Computed values

| Crystal | Symmetry | Case | Method | Seebeck coefficient at 300 K and an electron concentration of 10¹⁸ cm⁻³ with a scattering rate proportional to the density of states [uV/K] | Seebeck coefficient at 300 K and a hole concentration of 10¹⁸ cm⁻³ with a scattering rate proportional to the density of states [uV/K] |
|---|---|---|---|---|---|
| Rb2CuSb | Cmcm, No. 63 | temperature: 300, doping: 18 | scattering in proportion to the density of states in r2SCAN with spin-orbit coupling | -351 | 589 |